DFT results

a (101) superlattice of rutile TiO2 and ZrO2, 1 and 3 cation planes in turn, stress-free, space group Pc, the ideal rutile cell's axes by r²SCAN+rVV10 (remark: not checked against measurements; undoped rutile TiO2 comes out much too soft) -> mean polar displacement of Ti along a 0.150 Å, mean polar displacement of Ti along b 0.000 Å, mean polar displacement of Ti along c 0.076 Å
(Sr, Hf) co-substituted perovskite BaTiO3 (4 Sr on Ba sites and 4 Hf on Ti sites per 8 formula units), one quasi-random cell, stress-free, space group P1, pseudocubic axes a ≤ b ≤ c by DFT-LDA (remark: not checked against measurements; includes local shifts around the defects) -> mean polar displacement of Ti along a 0.050 Å, mean polar displacement of Ti along b 0.043 Å, mean polar displacement of Ti along c 0.053 Å
BaTiO3 (perovskite, 8 f.u. cell, 1 Cd in place of Ba), stress-free, space group Amm2, pseudocubic axes a ≤ b ≤ c by DFT-LDA (remark: not checked against measurements; functionals give different space groups; one mode may be slightly unstable; includes local shifts around the defects) -> mean polar displacement of Ti along a 0.000 Å, mean polar displacement of Ti along b 0.109 Å, mean polar displacement of Ti along c 0.109 Å
a (001) superlattice of perovskite CaTiO3 and CaZrO3, 1 and 1 cation planes in turn, stress-free, space group P21, pseudocubic axes a ≤ b by DFT-LDA (remark: not checked against measurements) -> mean polar displacement of Ti along a 0.067 Å, mean polar displacement of Ti along b 0.000 Å, mean polar displacement of Ti along c 0.000 Å
BaTiO3 perovskite with 2 Ba→K and 2 Ti→Ta substitutions per 8 formula units, one quasi-random cell, stress-free, space group Cm, pseudocubic axes a ≤ b ≤ c by GGA-PBEsol (remark: not checked against measurements; includes local shifts around the defects) -> mean polar displacement of Ti along a 0.085 Å, mean polar displacement of Ti along b 0.085 Å, mean polar displacement of Ti along c 0.138 Å